{"compound": "Pt5Al", "space_group": "C2/m", "system": "(100) surface, 22.9 Å film", "method": "HISS", "remark": "doubtful: it includes the strain energy of another functional's geometry", "specific surface energy [J/m²]": 1.71}
{"compound": "CoCuBaF6(100) slab", "space_group": "C2, #5", "system": "5.6 Å thick", "method": "PET-OMat-S (machine-learned potential)", "specific surface energy [J/m²]": 0.29}
{"compound": "AlZn4Pd5(101) slab", "space_group": "P4/mmm, #123", "system": "9.0 Å thick", "method": "HSE06", "remark": "doubtful: it includes the strain energy of another functional's geometry", "specific surface energy [J/m²]": 1.59}
{"compound": "Al5Ni2Zr(100) slab", "space_group": "I4/mmm, #139", "system": "10.0 Å thick", "method": "r2SCAN+SOC", "remark": "doubtful: it includes the strain energy of another functional's geometry", "specific surface energy [J/m²]": 1.91}
{"compound": "Co2IrW(110) slab", "space_group": "Cmcm, #63", "system": "9.1 Å thick", "method": "HSE06", "remark": "doubtful: it includes the strain energy of another functional's geometry", "specific surface energy [J/m²]": 2.04}
{"compound": "GaLiK2As2(110) slab", "space_group": "Cmce, #64", "system": "14.4 Å thick", "method": "optB88-vdW", "remark": "doubtful: it includes the strain energy of another functional's geometry", "specific surface energy [J/m²]": 0.54}
{"compound": "heterogenite (HCoO2)", "space_group": "R-3m, #166", "system": "(11-20) facet, 11.4 Å thick", "method": "PBEsol+U", "remark": "doubtful: it includes the strain energy of another functional's geometry", "specific surface energy [J/m²]": 4.96}
{"compound": "SnCs2BrI3(100) slab", "space_group": "Immm, #71", "system": "5.8 Å thick", "method": "r2SCAN", "remark": "doubtful: the k-mesh, or the interpolation on it, may be too coarse", "specific surface energy [J/m²]": 0.08}
{"compound": "ordered ScSe0.5S0.5(11-20) slab", "space_group": "R3m, #160", "system": "9.1 Å thick", "method": "PET-OMat-S (machine-learned potential)", "specific surface energy [J/m²]": 1.00}
{"compound": "ordered GeS0.4Se0.2Te0.4(010) slab", "space_group": "Cm, #8", "system": "4.0 Å thick", "method": "r2SCAN", "remark": "doubtful: it includes the strain energy of another functional's geometry", "specific surface energy [J/m²]": 0.13}
{"compound": "NiY2F8(110) slab", "space_group": "C2/m, #12", "system": "11.0 Å thick", "method": "PET-OMat-S (machine-learned potential)", "specific surface energy [J/m²]": 0.98}
{"compound": "ZnTi2Zr3(110) slab", "space_group": "P4/mmm, #123", "system": "6.4 Å thick", "method": "HSE06", "remark": "doubtful: it includes the strain energy of another functional's geometry", "specific surface energy [J/m²]": 1.63}
{"compound": "Ta4Nb", "space_group": "I4/m", "system": "(001) surface, 6.6 Å film", "method": "r2SCAN+SOC", "remark": "doubtful: it includes the strain energy of another functional's geometry", "specific surface energy [J/m²]": 2.89}
{"compound": "ordered Hg0.4Zn0.6Se0.6Te0.4(11-20) slab", "space_group": "R3m, #160", "system": "4.2 Å thick", "method": "MACE-MPA-0 (machine-learned potential)", "specific surface energy [J/m²]": 0.10}
{"compound": "KCsS(100) slab", "space_group": "P4/nmm, #129", "system": "10.1 Å thick", "method": "r2SCAN+D3(BJ)", "specific surface energy [J/m²]": 0.34}
{"compound": "YLa4Ca(101) slab", "space_group": "P4/mmm, #123", "system": "10.7 Å thick", "method": "r2SCAN+SOC", "remark": "doubtful: it includes the strain energy of another functional's geometry", "specific surface energy [J/m²]": 0.81}
{"compound": "SnCd3Se4(100) slab", "space_group": "I-42m, #121", "system": "6.2 Å thick", "method": "PBEsol", "specific surface energy [J/m²]": 0.55}
{"compound": "ordered CdSe0.4Te0.6(100) slab", "space_group": "Imm2, #44", "system": "9.0 Å thick", "method": "r2SCAN+D4", "remark": "doubtful: it includes the strain energy of another functional's geometry", "specific surface energy [J/m²]": 0.36}
{"compound": "Sn2Au2CuAg(010) slab", "space_group": "Cmme, #67", "system": "19.9 Å thick", "method": "HSEsol", "remark": "doubtful: it includes the strain energy of another functional's geometry", "specific surface energy [J/m²]": 0.91}
{"compound": "NaSO2(001) slab", "space_group": "P2/c, #13", "system": "8.6 Å thick", "method": "MACE-MPA-0 (machine-learned potential)", "specific surface energy [J/m²]": 0.29}
{"compound": "AlHf4P(101) slab", "space_group": "P4/mcc, #124", "system": "8.2 Å thick", "method": "r2SCAN+SOC", "remark": "doubtful: it includes the strain energy of another functional's geometry", "specific surface energy [J/m²]": 2.07}
{"compound": "CaLi2I4(010) slab", "space_group": "C2/m, #12", "system": "11.4 Å thick", "method": "r2SCAN", "specific surface energy [J/m²]": 0.24}
{"compound": "LiO2(001) slab", "space_group": "Pbca, #61", "system": "7.4 Å thick", "method": "SCAN", "remark": "doubtful: it includes the strain energy of another functional's geometry", "specific surface energy [J/m²]": 0.42}
{"compound": "CuAgSc4(110) slab", "space_group": "P4/mmm, #123", "system": "4.6 Å thick", "method": "r2SCAN", "specific surface energy [J/m²]": 1.16}
{"compound": "GaRu3Sc4(10-10) slab", "space_group": "R-3m, #166", "system": "6.5 Å thick", "method": "r2SCAN+SOC", "remark": "doubtful: it includes the strain energy of another functional's geometry", "specific surface energy [J/m²]": 2.04}
{"compound": "Co2Fe(001) slab", "space_group": "C2/m, #12", "system": "11.9 Å thick", "method": "EAM (force field)", "specific surface energy [J/m²]": 2.28}
{"compound": "Mo2V3Nb2(10-11) slab", "space_group": "R-3m, #166", "system": "7.5 Å thick", "method": "SevenNet-0 (machine-learned potential)", "specific surface energy [J/m²]": 3.05}
{"compound": "Pd3Ta(100) slab", "space_group": "Pmmn, #59", "system": "11.3 Å thick", "method": "EAM (force field)", "specific surface energy [J/m²]": 1.42}
{"compound": "L21 InPt2Sc(110) slab", "system": "9.2 Å thick", "method": "PBEsol", "specific surface energy [J/m²]": 1.22}
{"compound": "SnLa3Sb2(010) slab", "space_group": "Immm, #71", "system": "9.7 Å thick", "method": "r2SCAN", "specific surface energy [J/m²]": 0.56}
{"compound": "HgEu(110) slab", "space_group": "Pm-3m, #221", "system": "8.1 Å thick", "method": "PBEsol", "specific surface energy [J/m²]": 0.74}
{"compound": "Al2SiTe", "space_group": "I-42d", "system": "(110) surface, 6.3 Å film", "method": "r2SCAN", "specific surface energy [J/m²]": 0.77}